Computed values

gaseous MgEt2, name: diethylmagnesium | ωB97M-V//ωB97X-D3(BJ) | C 2p contribution to the orbital from which the electron is removed in vertical ionisation: 80 % | H 1s contribution to the orbital from which the electron is removed in vertical ionisation: 10 % | C 2s contribution to the orbital from which the electron is removed in vertical ionisation: 6 % | root-mean-square radius of the orbital emptied on vertical ionisation: 2.4 Å
gaseous WOBr2 | ωB97M(2)//PBE0-D3(BJ) (remark: a ground state's spin is unsure) | energy of the broken-symmetry singlet relative to the triplet: 8.5 kJ/mol
Si-site Cl at the commensurate tetragonal WSi2(110)/TiN(111) heterointerface, N-terminated on the TiN side, substituting at the Si site of greatest compression, areal density one solute per 0.71 nm², 4:9 cell matching, rotation angle 0.2°, TiN in-plane strains of 1.2% and 0.4% | r2SCAN meta-GGA (remark: not checked against measurements; an idealized interface, with no sites tried inside the TiN; the solute relaxes over 1 Å off that site) | solute segregation energy, referenced to a substitutional site in bulk WSi2 (negative values favour segregation): -1.88 eV
MoOBr2* → MoBr2* + O* on Mo(110) | RPBE//rev-vdW-DF2 (remark: this method puts whole depositions too far uphill) | ΔEr (each adsorbed species calculated separately): -0.98 eV
hexafluorobutadiene adsorbed on bare NiAl(110), coverage 1.08 per nm², reacted: split into 2 × F (on Al) and C4F4 (on Al and Ni), 2 C-F bonds opened | vdW-DF2 (remark: the same calculation in r2SCAN+rVV10 missed its lab check; other products may be lower) | reactive adsorption energy from the gas (negative if exothermic): -4.22 eV
amorphous InGaZnO4 with a low mass density of 4.75 g cm⁻³, In atom (bonded to 5 O; 3.56 Å from the defect) at interstitial H (charge -1; as H on metal; nearest metals Ga at 1.6 Å, Zn at 2.4 Å, Ga at 3.3 Å, Zn at 3.4 Å and Zn at 3.5 Å) | HSE06 on r2SCAN geometries (remark: such values missed their lab check, which had only other elements; a learned potential made the glass; usually not the lowest form at this charge) | C_Q(¹¹⁵In): 356 MHz
α-quartz SiO2, C_Si, overall spin moment 1 μB when the defect charge is -1, 0 μB when it is -2 | HSE06 + one-dimensional multiphonon theory (remark: it has rearranged away from the named sites; one charge is never the lowest (negative U); the same atoms are lower as another defect; a lower electronic state was found; the repulsion is overstated; depends on where the coupling is taken; such values missed their lab check badly, and real capture can be far faster) | σn(T = 300 K) for direct multiphonon capture of an electron at a defect of charge -1: 1.4e-23 cm² | σn(T = 450 K) for direct multiphonon capture of an electron at a defect of charge -1: 1.4e-21 cm² | electron capture coefficient Cn at 300 K by direct multiphonon capture, initial charge state -1: 2.4e-16 cm³/s | apparent activation energy for thermally activated electron capture, from σn(T) near 300 K, capture at charge -1: 0.33 eV
free-standing (100) slab of polar orthorhombic (Pca21) HfO2 with 2 cation layers, polarization axis c, lattice free to relax in plane, areas based on the as-cleaved geometry, adsorbate-free | r2SCAN+rVV10 (remark: not checked against measurements; the film left that phase as it relaxed, and what it became depends on the search) | lower principal in-plane strain from the bulk's lattice (positive if tensile): -8.62 % | higher principal in-plane strain from the bulk's lattice (positive if tensile): 9.98 % | energy gained by relaxing the in-plane lattice: 477.8 meV per cation